Simulation summary

HSE predicts that Ag₆Ge₂O₇ (#4) (ε_[001] = +1%, uniaxial) has a longest distance from Ge to its first shell of neighbours of 1.796 Å and a mean transverse strain of -0.399 %.